First-principles data

PtNiTi2 [No. 123] by DFT (r2SCAN) => bulk modulus 187 GPa